We ran r2SCAN meta-GGA on the Au-Ag-Cu compound Au2Ag3Cu2 (Cmmm) and found that its density of states within about 0.2 eV of the Fermi level is 0.268 states/eV per atom. We ran GGA-PBEsol on a (001) thin film of TiPSe (about 12 Å thick (on the ordered crystal's own axes), with S for the outermost Se) and found that its density of states within about 0.2 eV of the Fermi level is 0.462 states/eV per atom. When a (110)-oriented CrGeO4 surface (I4_1md) (8.8 Å film) is calculated with r2SCAN meta-GGA, the density of states within about 0.2 eV of the Fermi level is 0.283 states/eV per atom, the spin polarisation near the Fermi level is 100 % and the largest spin moment on one atom is 2.136 μB. We ran GGA-PBEsol on a (11-20)-oriented ordered ZrSb0.5P0.5 surface (P6_3/mmc) (7.6 Å film) and found that its density of states within about 0.2 eV of the Fermi level is 0.584 states/eV per atom. When a (001)-oriented B31 rhodium monogermanide surface (6.5 Å film) is calculated with r2SCAN meta-GGA, the density of states within about 0.2 eV of the Fermi level is 0.469 states/eV per atom. When a (001)-oriented surface of Rh-In compound Rh2In5 (C2/m) (14.3 Å film) is calculated with r2SCAN meta-GGA, the density of states within about 0.2 eV of the Fermi level is 0.438 states/eV per atom. When the (11-20) surface of CsPtF6 (R-3m) (12.0 Å film) is calculated with HSE06 hybrid DFT, the density of states within about 0.2 eV of the Fermi level is 0.574 states/eV per atom. We ran HSE06 hybrid DFT on a (10-10)-oriented surface of Sc-Ru-Sn compound ScRu3Sn2 (P-3m1) (11.7 Å film) and found that its density of states within about 0.2 eV of the Fermi level is 0.331 states/eV per atom. We ran v2-sregTM on a (100)-oriented surface of Zr2PtSi2 (zirconium platinum silicide) (P4/mbm) (12.7 Å film) and found that its density of states within about 0.2 eV of the Fermi level is 0.509 states/eV per atom. We ran r2SCAN meta-GGA on a (110)-oriented surface of In5S7 (indium sulfide) (C2/m) (10.8 Å film) and found that its density of states within about 0.2 eV of the Fermi level is 0.246 states/eV per atom. When VRu3 (Pm-3m) is calculated with GGA-PBEsol, the density of states within about 0.2 eV of the Fermi level is 1.158 states/eV per atom, the mean Fermi velocity is 4.466 10⁵ m/s, the shear modulus (Hill average) is 152.3 GPa, the Young's modulus (Hill average) is 391.9 GPa, the elastic constant C11 is 441.3 GPa and the elastic constant C12 is 239.0 GPa. When a (110)-oriented surface of Ba-Zn-In compound Ba2ZnIn (Fm-3m) (8.7 Å film) is calculated with r²SCAN+SOC, the density of states within about 0.2 eV of the Fermi level is 0.929 states/eV per atom. We ran r2SCAN meta-GGA on the (010) surface of NiAu5Cu6 (Cmmm) (5.8 Å film) (remark: doubtful) and found that its density of states within about 0.2 eV of the Fermi level is 0.367 states/eV per atom. We ran r²SCAN+SOC on a (100)-oriented surface of Ti-Mo-Cu compound Ti6MoCu (I4/mmm) (10.7 Å film) and found that its density of states within about 0.2 eV of the Fermi level is 1.114 states/eV per atom. We ran SCAN+rVV10 on a (110)-oriented surface of Nb5S2 (niobium sulfide) (I4/mmm) (11.8 Å film) and found that its density of states within about 0.2 eV of the Fermi level is 0.766 states/eV per atom. We ran GGA-PBEsol on a (100) thin film of YbCuSb2 (ytterbium copper antimonide) (about 13 Å thick) (remark: doubtful) and found that its density of states within about 0.2 eV of the Fermi level is 1.125 states/eV per atom. When Zr2TiGe2 (P4/mbm) is calculated with DFT-LDA, the density of states within about 0.2 eV of the Fermi level is 1.035 states/eV per atom. We ran r²SCAN+rVV10 on the Ti-Ni-Cu compound TiNi2Cu (P4/mmm) and found that its density of states within about 0.2 eV of the Fermi level is 0.348 states/eV per atom and its mean Fermi velocity is 4.702 10⁵ m/s. We ran MS0 on CaCu2Si (calcium copper silicide) (R-3m) and found that its density of states within about 0.2 eV of the Fermi level is 0.328 states/eV per atom and its mean Fermi velocity is 7.137 10⁵ m/s. When a (111) thin film of Sr-Tl compound SrTl3 (about 8 Å thick, with La for the outermost Sr) is calculated with OFR2 (remark: doubtful: the k-mesh, or the interpolation on it, may be too coarse), the density of states within about 0.2 eV of the Fermi level is 0.705 states/eV per atom. When Rh3Sn4 (R-3m) is calculated with r2SCAN meta-GGA, the density of states within about 0.2 eV of the Fermi level is 0.413 states/eV per atom. When a (010)-oriented surface of ScZr5N6 (scandium zirconium nitride) (C2/m) (9.6 Å film) is calculated with HISS, the density of states within about 0.2 eV of the Fermi level is 0.298 states/eV per atom. When a (100)-oriented Zr4NS surface (I4_1md) (7.9 Å film) is calculated with DFT-LDA, the density of states within about 0.2 eV of the Fermi level is 0.973 states/eV per atom. When a (010)-oriented surface of Pd-Cu compound PdCu4 (C2/m) (3.7 Å film) is calculated with GGA-PBEsol, the density of states within about 0.2 eV of the Fermi level is 0.352 states/eV per atom.